We ran DFT (r2SCAN) on Cu replacing Al at the Σ7 (321) symmetric tilt boundary about [-111] in CsCl-type NiAl (substituting on the most open Al site, one solute atom per 0.92 nm²) (remark: not checked against measurements) and found that its bulk-to-segregation-site energy difference for the solute, substitutional in bulk NiAl as reference (negative = exothermic segregation) is -0.07 eV.

When Ru-for-Ni substitution at the NiAl(110)‖w-AlN(000-1) (N-terminated) coincidence interface (substituting on the most compressed Ni site, one solute atom per 0.93 nm², matched at 8:11 surface cells, rotated by 12.4°, AlN strained by 3.7% and -2.7%) is calculated with DFT (r2SCAN) (remark: not checked against measurements; an idealized interface, with no sites tried inside the AlN), the bulk-to-segregation-site energy difference for the solute, substitutional in bulk NiAl as reference (negative = exothermic segregation) is 0.85 eV.